Simulation summary

[r2SCAN] CKN₆O₂ [P-1], (010) slab, d_slab = 12.1 Å: theoretical Eg^dir = 3.342 eV
[HSEsol] As₃Ga₅NP [Cm], (010) slab, d_slab = 5.7 Å: theoretical Eg^dir = 1.487 eV
[WC] LiAg3Cl4 [I-42m], (100) surface, 14.5 Å film: theoretical Eg^dir = 2.167 eV
[r2SCAN] stannite CdCu₂SiTe₄ [I-42m]: theoretical Eg^dir = 0.788 eV
[HSE12s] O₂Zr, (110) thin film, ≈7 Å thick, O → Se substitution at the outermost O sites: theoretical Eg^dir = 0.522 eV
[LDA] PbSSe₂Sn₂ [I4/mmm], (110) slab, d_slab = 14.8 Å (remark: doubtful: the gap is so narrow that the bands may be crossed or inverted): theoretical Eg^dir = 0.122 eV
[HSE06] Pb₃SeSn₂Te₄ [Imm2], (010) slab, d_slab = 12.6 Å: theoretical Eg^dir = 1.136 eV
[HSE06] Ba2InO3Br [P4/nmm], (100) surface, 8.5 Å film: theoretical Eg^dir = 2.964 eV
[HSE06] Cl₂INa [P6₃/mmc], (10-10) slab, d_slab = 7.6 Å: theoretical Eg^dir = 2.731 eV
[HSE06] AlN₆Sc₂Y₃ [C2/m], (010) slab, d_slab = 9.8 Å: theoretical Eg^dir = 1.879 eV
[HSE06] H₄K₂Pt [P4₂/mnm], (100) slab, d_slab = 11.1 Å: theoretical Eg^dir = 4.151 eV
[HSEsol] GeSi3 [P-4m2], (100) surface, 5.8 Å film, hydrogen-capped: theoretical Eg^dir = 2.098 eV
[HSE06] As₂GaIn₄Sb₃ [I-4m2], (100) slab, d_slab = 8.9 Å: theoretical Eg^dir = 1.029 eV
[LDA] CsKS [P4/nmm], (100) slab, d_slab = 12.6 Å: theoretical Eg^dir = 1.632 eV
[HSE06] AgAlCd₂S₄ [I-42m], (100) slab, d_slab = 11.5 Å: theoretical Eg^dir = 2.403 eV
[HSE12s] At [Cmce], isolated sheet, 1L: theoretical Eg^dir = 1.644 eV